First-principles data

Ag4SbAs3Se4 (Pm, #6) | r2SCAN | R at 589 nm 33.79 % | refractive index at a wavelength of 589 nm 3.441 | k at 589 nm 1.032 | refractive index at a wavelength of 193 nm 1.990 | k at 193 nm 1.525
Al5NAs4 (Cm, #8), (010) face, 5.8 Å thick film | PET-MAD-S 1.6 (machine-learned potential) | γ_surf 0.8 J/m2